Relaxed structures from a DFT study of the step S-H* + HfCl4 → S-HfCl3* + HCl on Ge(100)-(2×1), with one SH and one H on each dimer, and every SH on the same side of the row

They can include metastable forms, forms that only their symmetry keeps from distorting, and reference structures, such as a clean host or a free molecule. Many lattices were held, and may come from another functional. Learned potentials proposed many of the starting structures, and made any amorphous part.

A slab (3 Cl, 56 Ge, 23 H, 1 Hf and 4 S atoms), relaxed in r2SCAN+rVV10 with the first 32 atoms held:
87
Lattice="11.3135 0 0 0 11.3135 0 0 0 24" pbc="T T F"
H 3.677 0.849 4.758
H 9.332 0.846 4.752
H 4.809 1.98 4.756
H 10.468 1.982 4.751
H 0.847 3.673 4.751
H 6.505 3.678 4.758
H 1.982 4.81 4.752
H 7.637 4.81 4.756
H 3.674 6.502 4.75
H 9.333 6.506 4.758
H 4.812 7.638 4.751
H 10.465 7.64 4.755
H 0.85 9.334 4.759
H 6.503 9.33 4.751
H 1.98 10.467 4.756
H 7.641 10.466 4.75
Ge 2.828 0 5.688
Ge 8.485 0 5.688
Ge 0 2.828 5.688
Ge 5.657 2.828 5.688
Ge 2.828 5.657 5.688
Ge 8.485 5.657 5.688
Ge 0 8.485 5.688
Ge 5.657 8.485 5.688
Ge 1.414 1.414 7.103
Ge 7.071 1.414 7.103
Ge 4.243 4.243 7.103
Ge 9.899 4.243 7.103
Ge 1.414 7.071 7.103
Ge 7.071 7.071 7.103
Ge 4.243 9.899 7.103
Ge 9.899 9.899 7.103
Ge 11.289 0.023 8.513
Ge 8.501 2.809 8.515
Ge 2.812 2.853 8.52
Ge 0.031 5.633 8.512
Ge 5.631 5.674 8.517
Ge 2.852 8.454 8.509
Ge 8.463 8.51 8.513
Ge 5.675 11.301 8.516
Ge 9.911 7.074 9.832
Ge 1.416 9.892 9.83
Ge 4.252 1.43 9.865
Ge 7.06 4.236 9.858
Ge 9.9 1.424 10.009
Ge 1.43 4.25 10.023
Ge 4.225 7.05 10.016
Ge 7.065 9.903 10.006
Ge 8.503 5.652 11.189
Ge 0.026 8.468 11.208
Ge 2.837 11.295 11.196
Ge 5.662 2.832 11.277
Ge 5.636 8.478 11.445
Ge 8.48 0.013 11.46
Ge 0.001 2.849 11.469
Ge 2.816 5.66 11.531
Ge 1.477 1.316 12.736
Ge 7.144 6.997 12.706
Ge 9.982 9.832 12.709
Ge 7.021 1.483 12.816
Ge 9.824 4.336 12.772
Ge 1.319 7.157 12.833
Ge 4.15 9.947 12.757
Ge 4.328 4.186 12.867
Ge 5.186 0.425 14.042
Ge 3.405 2.183 13.986
Ge 8.98 8 13.973
Ge 0.509 10.785 14.021
Ge 8.017 3.335 14.071
Ge 6.278 5.147 14.062
Ge 10.732 6.211 14.062
Ge 2.3 9.026 14.071
H 5.479 0.013 15.487
H 8.455 3.003 15.502
H 11.001 5.852 15.529
H 2.686 8.715 15.523
Cl 2.547 5.654 15.788
H 1.576 3.02 15.924
S 8.41 8.913 15.944
S 11.196 0.239 16.035
S 5.996 6.019 16.106
S 2.734 2.398 16.21
H 10.412 10.493 16.317
H 7.871 7.794 16.465
Cl 5.782 2.595 16.868
Hf 4.314 4.472 16.883
Cl 3.999 4.957 19.104

A slab (3 Cl, 56 Ge, 23 H, 1 Hf and 4 S atoms), relaxed in rev-vdW-DF2 with the first 32 atoms held:
87
Lattice="11.3135 0 0 0 11.3135 0 0 0 24" pbc="T T F"
H 3.677 0.849 4.758
H 9.332 0.846 4.752
H 4.809 1.98 4.756
H 10.468 1.982 4.751
H 0.847 3.673 4.751
H 6.505 3.678 4.758
H 1.982 4.81 4.752
H 7.637 4.81 4.756
H 3.674 6.502 4.75
H 9.333 6.506 4.758
H 4.812 7.638 4.751
H 10.465 7.64 4.755
H 0.85 9.334 4.759
H 6.503 9.33 4.751
H 1.98 10.467 4.756
H 7.641 10.466 4.75
Ge 2.828 0 5.688
Ge 8.485 0 5.688
Ge 0 2.828 5.688
Ge 5.657 2.828 5.688
Ge 2.828 5.657 5.688
Ge 8.485 5.657 5.688
Ge 0 8.485 5.688
Ge 5.657 8.485 5.688
Ge 1.414 1.414 7.103
Ge 7.071 1.414 7.103
Ge 4.243 4.243 7.103
Ge 9.899 4.243 7.103
Ge 1.414 7.071 7.103
Ge 7.071 7.071 7.103
Ge 4.243 9.899 7.103
Ge 9.899 9.899 7.103
Ge 2.85 8.456 8.548
Ge 11.288 0.024 8.554
Ge 8.497 2.813 8.554
Ge 2.814 2.851 8.561
Ge 0.03 5.634 8.554
Ge 5.631 5.672 8.559
Ge 8.465 8.507 8.554
Ge 5.674 11.302 8.558
Ge 7.059 4.235 9.945
Ge 9.913 7.076 9.919
Ge 1.414 9.892 9.913
Ge 4.255 1.432 9.953
Ge 9.901 1.431 10.079
Ge 1.434 4.253 10.096
Ge 4.217 7.045 10.088
Ge 7.064 9.9 10.077
Ge 8.504 5.651 11.315
Ge 0.033 8.464 11.337
Ge 2.836 11.295 11.319
Ge 5.656 2.84 11.41
Ge 5.627 8.477 11.546
Ge 8.477 0.019 11.557
Ge 0.002 2.857 11.577
Ge 2.813 5.661 11.651
Ge 1.472 1.324 12.887
Ge 9.831 4.337 12.933
Ge 7.127 6.997 12.856
Ge 9.975 9.843 12.851
Ge 4.151 9.938 12.91
Ge 7.027 1.477 12.967
Ge 4.323 4.197 13.041
Ge 1.32 7.154 13.005
Ge 5.203 0.405 14.227
Ge 3.411 2.174 14.168
Ge 8.958 8.021 14.157
Ge 0.498 10.795 14.212
Ge 8.035 3.317 14.263
Ge 6.288 5.142 14.257
Ge 10.726 6.213 14.264
Ge 2.307 9.024 14.27
H 8.49 2.97 15.701
H 11.003 5.834 15.741
H 2.716 8.708 15.731
H 5.51 11.294 15.681
Cl 2.574 5.642 15.904
H 1.565 3.025 16.119
S 8.344 8.994 16.122
S 11.161 0.279 16.239
S 6.013 6.028 16.318
S 2.733 2.392 16.415
H 10.353 10.53 16.513
H 7.787 7.872 16.654
Cl 5.782 2.592 17.081
Hf 4.314 4.479 17.082
Cl 3.963 4.996 19.299

A slab (3 Cl, 56 Ge, 23 H, 1 Hf and 4 S atoms), relaxed in PBEsol with the first 32 atoms held:
87
Lattice="11.3135 0 0 0 11.3135 0 0 0 24" pbc="T T F"
H 3.677 0.849 4.758
H 9.332 0.846 4.752
H 4.809 1.98 4.756
H 10.468 1.982 4.751
H 0.847 3.673 4.751
H 6.505 3.678 4.758
H 1.982 4.81 4.752
H 7.637 4.81 4.756
H 3.674 6.502 4.75
H 9.333 6.506 4.758
H 4.812 7.638 4.751
H 10.465 7.64 4.755
H 0.85 9.334 4.759
H 6.503 9.33 4.751
H 1.98 10.467 4.756
H 7.641 10.466 4.75
Ge 2.828 0 5.688
Ge 8.485 0 5.688
Ge 0 2.828 5.688
Ge 5.657 2.828 5.688
Ge 2.828 5.657 5.688
Ge 8.485 5.657 5.688
Ge 0 8.485 5.688
Ge 5.657 8.485 5.688
Ge 1.414 1.414 7.103
Ge 7.071 1.414 7.103
Ge 4.243 4.243 7.103
Ge 9.899 4.243 7.103
Ge 1.414 7.071 7.103
Ge 7.071 7.071 7.103
Ge 4.243 9.899 7.103
Ge 9.899 9.899 7.103
Ge 11.287 0.025 8.523
Ge 8.498 2.811 8.528
Ge 2.811 2.852 8.53
Ge 0.031 5.631 8.524
Ge 5.631 5.674 8.529
Ge 2.851 8.456 8.52
Ge 8.462 8.51 8.524
Ge 5.672 11.304 8.53
Ge 4.249 1.435 9.894
Ge 7.058 4.239 9.885
Ge 9.911 7.075 9.855
Ge 1.413 9.894 9.854
Ge 9.898 1.423 10.028
Ge 1.429 4.246 10.043
Ge 4.224 7.05 10.036
Ge 7.064 9.903 10.025
Ge 8.504 5.654 11.228
Ge 0.025 8.466 11.245
Ge 2.831 11.299 11.235
Ge 5.653 2.843 11.318
Ge 8.476 0.014 11.489
Ge 11.31 2.846 11.5
Ge 5.633 8.482 11.473
Ge 2.815 5.659 11.557
Ge 1.469 1.316 12.787
Ge 7.014 1.485 12.85
Ge 9.823 4.334 12.817
Ge 7.141 7.002 12.753
Ge 9.979 9.833 12.755
Ge 4.147 9.949 12.798
Ge 4.322 4.199 12.923
Ge 1.321 7.151 12.869
Ge 3.405 2.185 14.03
Ge 8.985 7.996 14.033
Ge 5.182 0.43 14.087
Ge 8.013 3.33 14.115
Ge 6.287 5.144 14.114
Ge 10.74 6.208 14.105
Ge 2.302 9.017 14.109
Ge 0.513 10.771 14.079
H 5.489 0.023 15.539
H 8.439 2.99 15.557
H 11.043 5.846 15.575
H 2.687 8.69 15.567
Cl 2.58 5.672 15.822
H 1.583 3.09 15.939
S 8.426 8.88 16.031
S 11.224 0.152 16.133
S 2.728 2.424 16.25
S 6.045 5.998 16.175
H 10.421 10.383 16.361
H 7.83 7.741 16.493
Cl 5.761 2.574 16.866
Hf 4.331 4.472 16.91
Cl 4.039 4.944 19.133
